r2SCAN gives Ta3Mo5 (space group Imm2) ((100) in-plane biaxial strain of +2%) a lattice constant a of 3.163 Å, a lattice constant b of 4.613 Å, a lattice constant c of 18.52 Å, a density of 12.57 g/cm³, a mean distance to the nearest neighbour of 2.761 Å and a shortest distance from Ta to its first shell of neighbours of 2.746 Å.
r2SCAN gives Ti6MoFe (space group I4/mmm) (+1.5% [001] uniaxial strain) a mean transverse strain of -0.391 %.
PET-OMAD-S (machine-learned potential) predicts that CaZrN2 (space group Imma) has a volume of 12.8 Å³/atom.
mTASK predicts that AlGaS2Se (space group Cmc21) ((010) in-plane biaxial strain of +1.6%) (remark: doubtful) has a mean electron mass of 0.46 m_e.
PBEsol+DMFT gives Sc3CoAl3Ge2 (space group P-62m) a largest lasting moment of a d shell in the paramagnet of 0.077 μB, a largest instantaneous moment of a d shell of 1.377 μB and a mass enhancement of the quasiparticles of 1.066.
DD-RSH-CAM gives Rb2Al2Se3S (space group P1) (under an applied pressure of 1 GPa) a calculated band gap of 4.83 eV.
HISS+SOC predicts that body-centered cubic columbium ((110) in-plane biaxial strain of +0.8%) has a density of states within about 0.2 eV of the Fermi level of 1.211 states/eV per atom, a mean Fermi velocity of 6.706 10⁵ m/s, an energy relative to the unstrained cell of 1.892 meV/atom and a mean in-plane stress, positive in tension of 1.425 GPa.
SevenNet-0+D3(BJ) (machine-learned potential) gives C5H5NO3 (space group Pnma) (remark: without LO-TO splitting) a top optical phonon of 3262 cm-1.